DFT results

Fe₆Y₂Ge₃ [#189] by r2SCAN -> unscreened plasma frequency 1.93 eV, vF,rms 2.06 ×10⁵ m/s, λ × ρ0 29.5 ×10⁻¹⁶ Ω m², minimum plasma frequency 1.65 eV, ħω_p (max) 2.40 eV, ρλ product along the best axis 19.6 ×10⁻¹⁶ Ω m²